First-principles data

r2SCAN ΔSCF on r2SCAN+rVV10 geometries gives a surface Hf atom (bonded to 6 O, and to O of the adsorbate; 1.9 Å below the adsorbate-free surface's top heavy atom) beside the adsorbed product of the step O-Ta(NMe2)4* + H2O → O-Ta(NMe2)3(OH)* + HNMe2 (earlier: Ta(NMe2)5 binds at O-H and loses NMe2 as HNMe2) on hydroxylated monoclinic HfO2 (-111) facet with 2.3 terminal OH and 2.3 μ-OH groups per nm² (coverage 0.76 per nm²) (remark: its lab check passed, but had no case like this; the product may have lower forms; less sure for a transition metal in a compound) a XPS chemical shift of Hf 4f7/2 from the substrate component of -0.01 eV, a Hf 4f7/2 BE shift from the substrate line (initial-state part only) of -0.05 eV and a core-hole screening contribution to the Hf 4f7/2 BE shift relative to the substrate signal of 0.04 eV.